[DFT-r2SCAN] Nb2TiMo3 [Cmm2]: electrical resistivity at 300 K = 28.3 micro-ohm cm